Crystal	Space group	Functional	Result
orthorhombic LaYCo₂	Pmc2₁	r2SCAN meta-GGA	plasma energy ħω_p 1.36 eV; vF,rms 1.96 ×10⁵ m/s; ρλ 58.3 ×10⁻¹⁶ Ω m²; minimum plasma frequency 1.23 eV; maximum Drude plasma frequency 1.58 eV; product of resistivity and electron mean free path along the most favourable axis 45.2 ×10⁻¹⁶ Ω m²
orthorhombic Sr₃IrZn	Pmmn	r2SCAN meta-GGA	plasma energy ħω_p 3.16 eV; vF,rms 4.62 ×10⁵ m/s; ρλ 24.1 ×10⁻¹⁶ Ω m²; minimum plasma frequency 2.58 eV; maximum Drude plasma frequency 3.85 eV; product of resistivity and electron mean free path along the most favourable axis 17.5 ×10⁻¹⁶ Ω m²
tetragonal TiPd₅Ge	P4/mmm	r2SCAN meta-GGA	plasma energy ħω_p 2.64 eV; vF,rms 3.70 ×10⁵ m/s; ρλ 31.7 ×10⁻¹⁶ Ω m²; minimum plasma frequency 2.54 eV; maximum Drude plasma frequency 2.69 eV; product of resistivity and electron mean free path along the most favourable axis 30.9 ×10⁻¹⁶ Ω m²
monoclinic BaLa₅Bi₆	C2/m	r2SCAN+rVV10	plasma energy ħω_p 2.37 eV; vF,rms 4.21 ×10⁵ m/s; ρλ 41.4 ×10⁻¹⁶ Ω m²; minimum plasma frequency 2.35 eV; maximum Drude plasma frequency 2.39 eV; product of resistivity and electron mean free path along the most favourable axis 40.6 ×10⁻¹⁶ Ω m²
LaYCu4	Immm	r2SCAN meta-GGA	plasma energy ħω_p 4.36 eV; vF,rms 5.01 ×10⁵ m/s; ρλ 14.0 ×10⁻¹⁶ Ω m²; minimum plasma frequency 3.23 eV; maximum Drude plasma frequency 5.06 eV; product of resistivity and electron mean free path along the most favourable axis 11.2 ×10⁻¹⁶ Ω m²
cubic Pt₃In₇	Im3̄m	r2SCAN meta-GGA	plasma energy ħω_p 4.60 eV; vF,rms 9.17 ×10⁵ m/s; ρλ 21.9 ×10⁻¹⁶ Ω m²
ScZrCr4	I-4m2	r2SCAN meta-GGA	plasma energy ħω_p 2.50 eV; vF,rms 1.94 ×10⁵ m/s; ρλ 16.9 ×10⁻¹⁶ Ω m²; minimum plasma frequency 2.07 eV; maximum Drude plasma frequency 3.19 eV; product of resistivity and electron mean free path along the most favourable axis 10.6 ×10⁻¹⁶ Ω m²
rhombohedral Rb₆SnF₁₂	R3̄	r2SCAN meta-GGA	plasma energy ħω_p 0.16 eV; vF,rms 0.14 ×10⁵ m/s; ρλ 283 ×10⁻¹⁶ Ω m²; minimum plasma frequency 0.14 eV; maximum Drude plasma frequency 0.18 eV; product of resistivity and electron mean free path along the most favourable axis 258 ×10⁻¹⁶ Ω m²
monoclinic Sr₂Pd₂Ag	C2/c	r2SCAN meta-GGA	plasma energy ħω_p 3.40 eV; vF,rms 6.14 ×10⁵ m/s; ρλ 27.3 ×10⁻¹⁶ Ω m²; minimum plasma frequency 2.94 eV; maximum Drude plasma frequency 3.82 eV; product of resistivity and electron mean free path along the most favourable axis 22.9 ×10⁻¹⁶ Ω m²
tetragonal HfZrZnAl	I4̄m2	r2SCAN meta-GGA	plasma energy ħω_p 3.98 eV; vF,rms 3.83 ×10⁵ m/s; ρλ 13.1 ×10⁻¹⁶ Ω m²; minimum plasma frequency 2.79 eV; maximum Drude plasma frequency 4.46 eV; product of resistivity and electron mean free path along the most favourable axis 10.6 ×10⁻¹⁶ Ω m²
hexagonal Pt₂GaSb	P6̄m2	r2SCAN meta-GGA	plasma energy ħω_p 6.91 eV; vF,rms 9.88 ×10⁵ m/s; ρλ 10.4 ×10⁻¹⁶ Ω m²; minimum plasma frequency 5.36 eV; maximum Drude plasma frequency 7.56 eV; product of resistivity and electron mean free path along the most favourable axis 8.70 ×10⁻¹⁶ Ω m²
orthorhombic HfTiMn	Imma	r2SCAN meta-GGA	plasma energy ħω_p 2.38 eV; vF,rms 1.90 ×10⁵ m/s; ρλ 19.9 ×10⁻¹⁶ Ω m²; minimum plasma frequency 2.13 eV; maximum Drude plasma frequency 2.72 eV; product of resistivity and electron mean free path along the most favourable axis 16.6 ×10⁻¹⁶ Ω m²
tetragonal YFe₂Si₂B	P4/mmm	r2SCAN meta-GGA	plasma energy ħω_p 3.49 eV; vF,rms 4.22 ×10⁵ m/s; ρλ 19.3 ×10⁻¹⁶ Ω m²; minimum plasma frequency 3.11 eV; maximum Drude plasma frequency 3.66 eV; product of resistivity and electron mean free path along the most favourable axis 17.8 ×10⁻¹⁶ Ω m²
monoclinic Fe₂Ni₅	C2/c	r2SCAN meta-GGA	plasma energy ħω_p 5.60 eV; vF,rms 3.83 ×10⁵ m/s; ρλ 11.2 ×10⁻¹⁶ Ω m²; minimum plasma frequency 5.25 eV; maximum Drude plasma frequency 5.80 eV; product of resistivity and electron mean free path along the most favourable axis 10.4 ×10⁻¹⁶ Ω m²
monoclinic CoIr	C2/m	r2SCAN meta-GGA	plasma energy ħω_p 4.38 eV; vF,rms 3.03 ×10⁵ m/s; ρλ 8.93 ×10⁻¹⁶ Ω m²; minimum plasma frequency 2.92 eV; maximum Drude plasma frequency 5.74 eV; product of resistivity and electron mean free path along the most favourable axis 5.72 ×10⁻¹⁶ Ω m²
ErMnNi4	F-43m	r2SCAN meta-GGA	plasma energy ħω_p 3.68 eV; vF,rms 2.78 ×10⁵ m/s; ρλ 12.2 ×10⁻¹⁶ Ω m²; charge-current spin polarization Pj -8 %
tetragonal CaCu₆Sn₂	P4/mmm	r2SCAN meta-GGA	plasma energy ħω_p 5.57 eV; vF,rms 8.13 ×10⁵ m/s; ρλ 13.4 ×10⁻¹⁶ Ω m²; minimum plasma frequency 5.13 eV; maximum Drude plasma frequency 5.77 eV; product of resistivity and electron mean free path along the most favourable axis 12.3 ×10⁻¹⁶ Ω m²
tetragonal LaFe₂SiB	I4mm	r2SCAN meta-GGA	plasma energy ħω_p 2.02 eV; vF,rms 2.14 ×10⁵ m/s; ρλ 29.0 ×10⁻¹⁶ Ω m²; minimum plasma frequency 1.68 eV; maximum Drude plasma frequency 2.18 eV; product of resistivity and electron mean free path along the most favourable axis 26.6 ×10⁻¹⁶ Ω m²
Ba2Zn2SnSi	P-6m2	r2SCAN meta-GGA	plasma energy ħω_p 2.04 eV; vF,rms 4.71 ×10⁵ m/s; ρλ 59.3 ×10⁻¹⁶ Ω m²; minimum plasma frequency 1.12 eV; maximum Drude plasma frequency 2.37 eV; product of resistivity and electron mean free path along the most favourable axis 45.9 ×10⁻¹⁶ Ω m²
monoclinic Ba₃ZnIn₃	C2/m	r2SCAN meta-GGA	plasma energy ħω_p 2.44 eV; vF,rms 4.01 ×10⁵ m/s; ρλ 35.8 ×10⁻¹⁶ Ω m²; minimum plasma frequency 1.26 eV; maximum Drude plasma frequency 3.67 eV; product of resistivity and electron mean free path along the most favourable axis 16.8 ×10⁻¹⁶ Ω m²
Ag3Au4Ga2	C2/m	r2SCAN meta-GGA	plasma energy ħω_p 7.05 eV; vF,rms 11.4 ×10⁵ m/s; ρλ 11.7 ×10⁻¹⁶ Ω m²; minimum plasma frequency 6.39 eV; maximum Drude plasma frequency 7.57 eV; product of resistivity and electron mean free path along the most favourable axis 9.90 ×10⁻¹⁶ Ω m²
orthorhombic LaAuGe₃	Cmcm	r2SCAN meta-GGA	plasma energy ħω_p 5.50 eV; vF,rms 8.10 ×10⁵ m/s; ρλ 14.3 ×10⁻¹⁶ Ω m²; minimum plasma frequency 2.92 eV; maximum Drude plasma frequency 6.55 eV; product of resistivity and electron mean free path along the most favourable axis 10.8 ×10⁻¹⁶ Ω m²
tetragonal MgZr₄Ag	P4/mmm	r2SCAN meta-GGA	plasma energy ħω_p 3.31 eV; vF,rms 3.55 ×10⁵ m/s; ρλ 18.0 ×10⁻¹⁶ Ω m²; minimum plasma frequency 3.28 eV; maximum Drude plasma frequency 3.37 eV; product of resistivity and electron mean free path along the most favourable axis 16.7 ×10⁻¹⁶ Ω m²
Ce6B2C3Br3	P2/m	r2SCAN meta-GGA	plasma energy ħω_p 1.06 eV; vF,rms 1.39 ×10⁵ m/s; ρλ 81.1 ×10⁻¹⁶ Ω m²; minimum plasma frequency 0.43 eV; maximum Drude plasma frequency 1.65 eV; product of resistivity and electron mean free path along the most favourable axis 43.8 ×10⁻¹⁶ Ω m²